First-principles data

- diamond cubic Si, Ga–Mn defect pair (Ga_Si–Mn_i), charge +1, spin 5/2, about C3v symmetry, nucleus: Si with 4 Si at 2.35 to 2.36 Å, 4.48 Å from the atom with the most spin, mean of 6 alike: r²SCAN on HSE06 geometries ∫(ρ↑ − ρ↓) dV over the atom's Voronoi cell 0.008 electrons
- zinc-blende GaP (F-43m), Si on Ga's site next to Te on P's site, charge +1, spin 1/2, about C3v symmetry, nucleus: P with 1 Si at 2.24 Å and 3 Ga at 2.37 to 2.39 Å, 2.24 Å from the atom with the most spin, mean of 3 alike: r²SCAN on HSE06 geometries (remark: this charge is never the stable one) ∫(ρ↑ − ρ↓) dV over the atom's Voronoi cell 0.044 electrons
- alpha-Al2O3, Si–Y defect pair (Si_Al–Y_Al), charge 0, spin 1/2, about C3 symmetry, nucleus: Si with 3 O at 1.71 Å, part of the defect and with the most spin: r²SCAN on HSE06 geometries (remark: this charge is never the stable one) ∫(ρ↑ − ρ↓) dV over the atom's Voronoi cell 0.484 electrons
- hafnium oxide (HfO2) (Pca2_1), Sc–Si defect pair (Sc_Hf–Si_Hf), charge 0, spin 1/2, about C1 symmetry, nucleus: Hf with 7 O at 2.01 to 2.65 Å, 2.65 Å from the atom with the most spin, mean of 2 alike: PBEsol on HSE06 geometries (remark: a lower, rearranged state exists; the electron may be partly the host's own) ∫(ρ↑ − ρ↓) dV over the atom's Voronoi cell -0.002 electrons
- 3C-SiC (F-43m), Si-site Au, 3C polytype, charge 0, spin 3/2, about Td symmetry, nucleus: Si with 4 C at 1.88 to 1.89 Å, 5.34 Å from the atom with the most spin, mean of 12 alike: HSE06 ∫(ρ↑ − ρ↓) dV over the atom's Voronoi cell 0.000 electrons, PAW-sphere p spin population of the atom -0.001 electrons
- HfZrO4 (Pc), Ga on Hf's site next to La on Zr's site, polar orthorhombic phase, Hf and Zr in alternate (001) planes, charge -1, spin 1/2, about C1 symmetry, nucleus: La with 8 O at 2.32 to 2.78 Å, part of the defect, 4.43 Å from the atom with the most spin: r²SCAN on HSE06 geometries (remark: this charge is never the stable one) ∫(ρ↑ − ρ↓) dV over the atom's Voronoi cell 0.017 electrons
- hafnon (HfSiO4), P–Ti defect pair (P_Si–Ti_Hf), charge -2, spin 1/2, about C1 symmetry, nucleus: P with 3 O at 1.56 to 1.59 Å and 1 Si at 2.30 Å, part of the defect, 2.95 Å from the atom with the most spin: PBEsol on HSE06 geometries ∫(ρ↑ − ρ↓) dV over the atom's Voronoi cell 0.001 electrons
- alpha-quartz SiO2, Si-site Tc, charge -1, spin 2, about C2 symmetry, nucleus: Tc with 4 O at 1.93 to 1.97 Å, part of the defect and with the most spin: DD-PBE0 on HSE06 geometries ∫(ρ↑ − ρ↓) dV over the atom's Voronoi cell 3.341 electrons
- zinc-blende GaAs, W interstitial, charge +2, spin 1, about C3v symmetry, nucleus: Ga with 4 As at 2.38 to 2.53 Å and 1 W at 2.69 Å, 2.69 Å from the atom with the most spin, mean of 3 alike: r²SCAN on HSE06 geometries ∫(ρ↑ − ρ↓) dV over the atom's Voronoi cell 0.022 electrons
- baddeleyite (ZrO2), Zr-site Pt, charge +2, spin 1, about C1 symmetry, nucleus: Zr with 7 O at 2.06 to 2.26 Å, 4.33 Å from the atom with the most spin: PBEsol on HSE06 geometries (remark: a lower, rearranged state exists) ∫(ρ↑ − ρ↓) dV over the atom's Voronoi cell 0.001 electrons
- hexagonal La2O3, Hf–Y defect pair (Hf_La–Y_La), charge 0, spin 1/2, about C1 symmetry, nucleus: La with 7 O at 2.37 to 3.14 Å, with the most spin: PBEsol on HSE06 geometries ∫(ρ↑ − ρ↓) dV over the atom's Voronoi cell 0.127 electrons
- cubic Y2O3, Y-site Fe, charge +1, spin 2, on the Y site with 6 O at a mean 2.28 Å, about Ci symmetry, nucleus: Y with 6 O at 2.23 to 2.43 Å, 3.47 Å from the atom with the most spin, mean of 2 alike: PBEsol on HSE06 geometries ∫(ρ↑ − ρ↓) dV over the atom's Voronoi cell 0.004 electrons
- wurtzite ZnO (P6_3mc), S–S defect pair (S_O–S_O), charge +1, spin 1/2, about Cs symmetry, nucleus: Zn with 2 O at 1.89 Å and 2 S at 2.27 Å, 2.27 Å from the atom with the most spin: DD-PBE0 on HSE06 geometries (remark: this charge is never the stable one) ∫(ρ↑ − ρ↓) dV over the atom's Voronoi cell 0.028 electrons
- diamond (C), Al–Mg defect pair (Al_C–Mg_C), charge 0, spin 1/2, about Cs symmetry, nucleus: C with 4 C at 1.50 to 1.56 Å, 1.5 Å from the atom with the most spin, mean of 2 alike: r²SCAN on HSE06 geometries ∫(ρ↑ − ρ↓) dV over the atom's Voronoi cell 0.003 electrons
- zinc-blende SiGe, vanadium interstitial, an ordered alloy, charge +2, spin 3/2, about Td symmetry, nucleus: Si with 4 Ge at 2.39 to 2.47 Å and 1 V at 2.51 Å, 2.51 Å from the atom with the most spin, mean of 4 alike: PBEsol on HSE06 geometries ∫(ρ↑ − ρ↓) dV over the atom's Voronoi cell 0.043 electrons
- wurtzite GaN, Mn–Zn defect pair (Mn_Ga–Zn_Ga), charge 0, spin 3/2, about Cs symmetry, nucleus: Mn with 4 N at 1.81 to 1.94 Å, part of the defect and with the most spin: PBEsol on HSE06 geometries ∫(ρ↑ − ρ↓) dV over the atom's Voronoi cell 2.700 electrons
- rutile GeO2, Ge-site Ir, charge 0, spin 1/2, about D2h symmetry, nucleus: Ir with 6 O at 1.94 to 1.97 Å, part of the defect and with the most spin: DD-PBE0 on HSE06 geometries ∫(ρ↑ − ρ↓) dV over the atom's Voronoi cell 0.694 electrons
- zinc-blende InP (F-43m), Se on P's site next to a vacancy of In, charge -1, spin 1/2, about Cs symmetry, nucleus: P with 3 In at 2.51 to 2.53 Å, 4.02 Å from the atom with the most spin, mean of 2 alike: r²SCAN on HSE06 geometries ∫(ρ↑ − ρ↓) dV over the atom's Voronoi cell 0.029 electrons